AlH(N(CH3)3) on RuAl(100), Al termination by rev-vdW-DF2 => minimum Al(ads)-Al(surf) bond distance 2.52 Å, d_min(Al–Ru), adsorbate Al to surface Ru 2.93 Å, d_min(H–Al), adsorbate H to surface Al 1.79 Å, length of the Al–N bond in the adsorbed state 2.17 Å, length of the C–N bond in the adsorbed state 1.48 Å, length of the Al–H bond in the adsorbed state 1.75 Å
gas-phase dissociation OiPr⁻ → iPr⁻ + O, parent molecule: isopropoxyl radical by ωB97M-V//ωB97X-D3(BJ) (remark: not checked against measurements) => ΔE of dissociation at 0 K 5.98 eV
NbN (space group P-6m2), W on Nb's site, rich limits set by the pure elements or spontaneous vacancies, ignoring other compounds by RPBE on r2SCAN geometries (remark: not checked against measurements) => dissolution energy of W from bulk W (Nb-rich) 1.39 eV, dissolution energy of W from bulk W (N-rich) -0.52 eV
adsorbed WO2F on Si-terminated tetragonal WSi2(112) by detailed balance with unit sticking on optB88-vdW//rev-vdW-DF2 (remark: the same calculation in rev-vdW-DF2 missed its lab check on binding energies) => log10 k_des (s⁻¹) at 200 °C -28.6, log10 k_des (s⁻¹) at 300 °C -20.3, log10 k_des (s⁻¹) at 400 °C -14.5
gaseous Ru(SiH3)Cl3 by r2SCAN-D4//ωB97X-D3(BJ) (remark: a species has a lower, rearranged form) => spin-state splitting (singlet minus triplet) 7.6 kJ mol⁻¹
Si(111) with one H bonded to every outermost Si atom, etch step (*Si)SiHF2 → *SiH + SiF2(g) (SiF2 leaving), 1.15 nm² supercell by ωB97M-V//r2SCAN+rVV10 with a CCSD(T) cluster correction (remark: r2SCAN+rVV10 missed its lab check on desorption) => overall reaction energy to the desorbed products 1.64 eV, energy change on desorption of the gaseous product 0.13 eV
[Zn(H2O)6]²⁺(aq) + NH2OH(aq) ⇌ [Zn(NH2OH)(H2O)5]²⁺(aq) + H2O, ligand, in any protonation state: hydroxylamine by r2SCAN-D4/SMD//B3LYP-D4 with no outer waters (remark: the same calculation in ωB97M-V/SMD missed its lab check; the method's mean absolute error on like measurements is 8.8 log units; a structure keeps a stray imaginary mode) => lg K for complex formation at 25 °C 1.4
electron-impact cracking of ZrF2Cl2 gas to ZrFCl2⁺ + F + 2e⁻ by r2SCAN-D4//ωB97X-D3(BJ) (remark: not checked against measurements) => thermochemical threshold at 0 K 14.40 eV
CH3CHCH2/γ-TiAl(110) (Al-terminated) by optB88-vdW//rev-vdW-DF2 (remark: the same calculation in rev-vdW-DF2 missed its lab check) => adsorption energy ΔE_ads (exothermic negative) -0.45 eV, formation energy relative to CH4(g) and H2(g) 2.35 eV
Ti(NH3)Cl2* → Ti(NH2)Cl2* + H* on N/Ti-terminated TiN(100) by rev-vdW-DF2 => dTS(N-H), breaking bond 1.34 Å, abs(ν_imag) at the TS, rigid slab 1333 cm⁻¹, net Bader charge of the adsorbate at the transition state 0.05 e, ZPE correction to the forward barrier -0.15 eV
non-crystalline Al2O3 on (11-20)-oriented ZnO, model's 11 O atoms bonded to two Al and one Zn in the amorphous Al2O3 in a stack by PBEsol on HSE06 geometries (remark: atoms' shifts narrowly missed their lab check; one small model of the interface; includes this model's interface dipole) => average initial-state oxygen 1s core-level binding energy shift with respect to the mean line position within the ZnO -0.68 eV, lowest initial-state O 1s BE shift with respect to the average line position in the ZnO interior -1.62 eV, maximum initial-state O 1s binding energy shift relative to the average line inside the ZnO 0.17 eV
an isolated pair of neutral P and Mn atoms, lowest electronic state found, relative to the separate atoms by scalar-relativistic LDA (remark: not checked against measurements) => interaction potential at an internuclear distance of 0.5 Å 765.1 eV, interaction potential at an internuclear distance of 0.6 Å 445.7 eV, interaction potential at an internuclear distance of 0.7 Å 271.7 eV, interaction potential at an internuclear distance of 0.8 Å 161.1 eV, interaction potential at an internuclear distance of 0.9 Å 94.07 eV, interaction potential at an internuclear distance of 1 Å 55.99 eV
aqueous Si(OSiH3)2(NH2)-OSiH3 + H3PO4 reaction (Si–O cleavage, silicon oxynitride cluster model), microsolvated by 3 extra waters, 1 mol/L etchant, associative route by PBE0-D3(BJ)/SMD//B3LYP-D4 (remark: this method missed its lab check) => G_rel of the reactant complex (RC) at 25 °C, with the infinitely separated reactants set to zero 4.9 kJ mol⁻¹, free energy of TS1 (Si–O formation with H transfer) relative to the isolated reactants at 25 °C 42.7 kJ mol⁻¹, relative Gibbs energy of intermediate 1 (adduct, 25 °C, separated reactants = 0) -20.6 kJ mol⁻¹, Gibbs free energy of TS2 (Si–O bond formation) relative to the separated reactants at 25 °C 28.8 kJ mol⁻¹, Gibbs free energy change from the separated reactants to the second intermediate, an adduct, at 25 °C 5.0 kJ mol⁻¹, TS3 Gibbs energy vs. free reactants (3 H transfers, 25 °C) 20.8 kJ mol⁻¹
tetragonal (P42/nmc) ZrO2 doped with 6.25 at.% Ce (cation basis), in-plane lattice fixed to the polar phase's (001) plane at +1% biaxial strain, most stable orientation of this phase, one Zr30Ce2O64 special quasirandom structure by r2SCAN+rVV10 => mass per unit volume 6.018 g/cm^3, effective polar phonon frequency 180 cm⁻¹
zinc blende Al0.75Sc0.25N with Ca on 18.8% of the cation sites and compensating vacancies on 6.25% of the N sites, stress-free, one quasi-random Al27Sc12Ca9N45 cell by LDA (remark: not checked against measurements) => cell parameter a 4.587 Å
bixbyite In2O3 (space group Ia-3), Tc on In's site, in its lowest form at each charge by r²SCAN (remark: the supercell may bias an open shell's anisotropy; not checked against measurements) => minimum dE_f/dε over defect orientations for biaxial tensile strain in the (001) plane, q = +2, EF at the VBM 27 meV/%, max. slope of formation energy vs. (001) biaxial tensile strain across orientational variants of the defect, q = +2, EF = VBM 41 meV/%, strain derivative of the defect formation energy for uniaxial stress along [110] (tensile strain positive), charge state +2, EF at the VBM, minimum over defect orientations 7 meV/%, max. dE_f/dε over orientations (uniaxial stress ∥ [110], tensile ε > 0, q = +2, EF = E_VBM) 14 meV/%
InGaZnO4 quenched into the amorphous state at 3 K ps⁻¹, O atom (bonded to 3 In and 1 Ga at 1.82 to 2.43 Å), quenched structure 4, no defects by LAK on r2SCAN geometries (remark: such values missed their lab check; a learned potential made the glass) => ¹⁷O QCC (C_Q) 4.04 MHz
Σ9 (552)/(-1-12)[1-10] asymmetric tilt grain boundary in bcc Fe by GGA-PBEsol (remark: the same calculation in r2SCAN missed its lab check; the boundary has opposed moments) => grain boundary energy per unit area 2.069 J/m^2
free-standing (101) slab of polar orthorhombic (Pca21) Hf0.5Zr0.5O2 with 8 cation layers, Ps along c, interleaved Hf and Zr atomic layers, nothing adsorbed by one-shot HSE06 on r2SCAN+rVV10 orbitals and geometries (remark: not checked against measurements; the k-mesh can miss a band edge) => bulk-referenced electron affinity (positive polarization face) 0.62 eV, χ (bulk CBM, P⁻ surface) 2.75 eV
BaTiO3 (perovskite, 8 f.u. cell, 4 Sn in place of Ti), one quasi-random cell, stress-free, space group Cc by GGA-PBEsol (remark: not checked against measurements) => theoretical energy band gap 2.69 eV
polar Pca2₁ phase of ZrO2 with 3.12 cat.% Mg and compensating vacancies on 1.56% of O sites, unstressed, disorder represented by a single Zr31MgO63 quasirandom cell by r2SCAN+rVV10 (remark: not checked against measurements) => theoretical energy band gap (counting any defect levels) 4.00 eV
model 4 of SiO2 on polar 4H-SiC surfaces, mean line of the regular Si atoms inside the 4H-SiC in a stack by HSE06 ΔSCF (remark: one small model of the interface) => Si 2p binding energy relative to the 4H-SiC valence band maximum, calibrated to one measured line 99.23 eV
α-cristobalite SiO2(101) with 4.9 single silanols per nm², Si atom (in Cl2HOSi; bonded to O and 2 Cl, and to O of the surface) of the adsorbed product of the step O-SiCl3* + H2O → O-SiCl2(OH)* + HCl (earlier: SiCl4 binds at O-H and loses Cl as HCl), coverage 0.61 per nm² by r2SCAN ΔSCF on r2SCAN+rVV10 geometries (remark: not checked against measurements; the product may have lower forms) => XPS chemical shift of Si 2p3/2 vs. Si bonded to 4 Cl in SiCl4(g) -1.10 eV, initial-state contribution to the silicon 2p3/2 chemical shift from silicon with 4 bonded chlorine neighbours in SiCl4 vapour -0.85 eV, final-state effect on the Si 2p3/2 core-electron binding energy shift from Si bonded to 4 Cl in gaseous SiCl4 -0.25 eV
monoclinic HfO2, tin on the hafnium site (SnHf), total magnetic moment 1 μB for q = -1 and 0 μB for q = -2 by DD-r2SCAN (remark: one charge is never the lowest (negative U); such values missed their lab check) => vertical PL energy, conduction band electron captured by the defect at q = -1 0.52 eV, vertical excitation energy from the defect level to the CBM, initial charge state -2 2.93 eV
W (110), bare, tetrakis(dimethylamido)hafnium adsorbed on a full inhibitor layer of methoxytrimethylsilane (bound by SiMe3(OMe) → SiC4H11O* + ½ H2; 2.7 per nm²), surface cell area 1.48 nm² by transition-state theory on r2SCAN+rVV10 (remark: not checked against measurements; with estimated vibrations) => log10 of the molecular desorption rate constant in s⁻¹ at 150 °C 12.5
HF/β-Si3N4(10-10) (clean surface), associative (non-dissociative) adsorption at 0.76 nm⁻² by RPA+rSE@PBEsol//r2SCAN+rVV10 (remark: not checked against measurements; at best metastable, as a reacted form is lower in r2SCAN+rVV10) => adsorbate binding energy Eb (more negative = stronger binding) -0.60 eV
amorphous-phase ZrO2, reaction Zr-O + H2 → Zr-H + H-O of one molecule with one Zr-O bond, local geometry of one site picked for a low-energy final state: 2.16 Å bond from the attacked Zr (6 O ligands) to the leaving O (bound to 3 Zr, angles to the bond 101° and 102°) by r2SCAN+rVV10 (remark: this method missed its lab check on reaction energies; a learned potential made the glass; other bonds change too; the search is unsure in glasses with a metal; the attacked bond doesn't fully break; includes a lasting rearrangement of the glass) => energy of the product minus that of the free molecule plus the empty glass 0.39 eV
wurtzite AlN with Mg on 16.7% of the cation sites and Si on 16.7% of the cation sites, (0001) film at -2% biaxial strain, one quasi-random Al32Mg8Si8N48 cell by LDA (remark: not checked against measurements) => cell parameter a 3.038 Å, unit-cell parameter c 5.015 Å
gas-phase unimolecular decomposition of the SiF2Br2 cation to SiFBr2 + F⁺ by ωB97M-V//ωB97X-D3(BJ) (remark: not checked against measurements) => ΔE of dissociation at 0 K 13.14 eV
C2H6* → C2H5* + H* on Al/Sc-terminated Al3Sc(111) by RPBE//rev-vdW-DF2 => TS energy vs. gas-phase reactant 1.73 eV
NTa (space group P-6m2, hexagonal), O_{i} migration, highest-energy TS for 3D migration, O coordination: 1 N + 3 Ta by r²SCAN => minimum O-N distance 1.67 Å, minimum O-Ta distance 1.91 Å, distance from O to the nearest ideal N lattice site 1.06 Å, O jump distance 1.78 Å
CH4 on clean α-MoO3(010), associative (non-dissociative) adsorption at 0.77 nm⁻² by rev-vdW-DF2//r2SCAN+rVV10 => adsorbate binding energy Eb (more negative = stronger binding) -0.08 eV